| Crystal | System | Method | Remark | Nearest-neighbor C–Zr distance [angstrom] |
|---|---|---|---|---|
| C_Zr defect 1.1 Å beneath the Si-terminated (021) surface of ZrSi2 | setting with b > a > c, off-site relaxation of C | rev-vdW-DF2 | metastable, as a structure with a displaced host atom lies lower | 2.26 |